Simulation summary

S_O in beta-Ga2O3 (charge +3, spin 1/2, on the O site with 3 Ga at a mean 1.91 Å, about C1 symmetry, nucleus: Ga with 5 O at 1.89 to 2.03 Å and 1 S at 2.51 Å, 2.51 Å from the atom with the most spin) was studied in DD-PBE0 on HSE06 geometries (remark: this charge is never the stable one), where its spin-up minus spin-down electron count in the atom's Voronoi cell equals 0.012 electrons.

Within hybrid DFT (HSE06), the H_i-B_In complex in indium phosphide (InP) (charge 0, spin 1/2, about C3v symmetry, nucleus: In with 4 P at 2.55 to 2.56 Å, 6.29 Å from the atom with the most spin, mean of 3 alike) (remark: this charge is never the stable one) is found to have a spin-up minus spin-down electron count in the atom's Voronoi cell of 0.006 electrons, a l = 0 projected spin population in the atom's PAW sphere of 0.001 electrons, a p-projected spin magnetization within the atom's PAW sphere of 0.005 electrons and a d-orbital spin population in the atom's PAW sphere of 0.001 electrons.

Cd on Ga's site next to a vacancy of P in zinc-blende GaP in F-43m (charge +1, spin 1/2, about Cs symmetry, nucleus: Ga with 4 P at 2.36 to 2.39 Å, 3.7 Å from the atom with the most spin, mean of 2 alike) was studied in PBEsol on HSE06 geometries (remark: this charge is never the stable one), where its spin-up minus spin-down electron count in the atom's Voronoi cell equals 0.007 electrons.

The Ta_Hf-N_O complex in hafnium zirconium oxide (HfZrO4) in Pc, no. 7 (polar orthorhombic phase, Hf and Zr in alternate (001) planes, charge -1, spin 1/2, on the O site with 2 Hf and 2 Zr at a mean 2.19 Å, about C1 symmetry, nucleus: Ta with 1 N at 2.03 Å and 6 O at 2.06 to 2.35 Å, part of the defect and with the most spin) was studied in PBEsol on HSE06 geometries, where its spin-up minus spin-down electron count in the atom's Voronoi cell equals 0.474 electrons.

As on Si's site next to vanadium (V, which isn't a vacancy) on Si's site in 4H-SiC in P63mc (4H polytype, charge +1, spin 1/2, on the hexagonal site of Si and the quasi-cubic site of Si, about Cs symmetry, nucleus: Si with 4 C at 1.87 to 1.90 Å, 3.04 Å from the atom with the most spin) was studied in PBEsol on HSE06 geometries, where its spin-up minus spin-down electron count in the atom's Voronoi cell equals 0.014 electrons.

Within PBEsol on HSE06 geometries, the Ga_Si-Au_Si complex in Si (charge -1, spin 1/2, about Cs symmetry, nucleus: Si with 4 Si at 2.32 to 2.36 Å, 4.69 Å from the atom with the most spin, mean of 2 alike) is found to have a spin-up minus spin-down electron count in the atom's Voronoi cell of 0.016 electrons.

Within DD-PBE0 on HSE06 geometries, the Va_Y-Va_O complex in cubic Y2O3 (charge -2, spin 1/2, on the Y site with 6 O at a mean 2.28 Å, about C1 symmetry, nucleus: Y with 5 O at 2.22 to 2.30 Å, 4.2 Å from the atom with the most spin) is found to have a spin-up minus spin-down electron count in the atom's Voronoi cell of 0.266 electrons.

Within PBEsol on HSE06 geometries, the Zn_Sn-Nb_Sn complex in rutile SnO2 in P42/mnm, no. 136 (charge 0, spin 1/2, about Cs symmetry, nucleus: Sn with 6 O at 2.01 to 2.08 Å, 4.7 Å from the atom with the most spin) is found to have a spin-up minus spin-down electron count in the atom's Voronoi cell of -0.001 electrons.